{"compound": "B2 PdCu", "system": "zirconium-for-palladium substitution (Zr_Pd), 1 of 16 replaced", "method": "r²SCAN+SOC", "remark": "doubtful: it includes the strain energy of another functional's geometry", "substitution energy [eV]": -1.55}
{"compound": "Al2 As2 Ga1 P1(0 1 0) surface", "space_group": "Imm2, orthorhombic", "system": "thickness t = 17.8 Å", "method": "DFT (LDA)", "EA [eV]": 4.47}